Mo((CH3)3CN)2Cl2 adsorbed on Mo(110) precovered with 11.4 O per nm², lateral cell area: 1.75 nm² / rev-vdW-DF2 (remark: the layer rearranges into a higher form than its reference, and a lower one may exist; it may split as it lands; the layer has a lower arrangement that the search missed) / longest C-N bond length in the adsorbate 1.55 Å / longest Mo-Cl bond length in the adsorbate 2.61 Å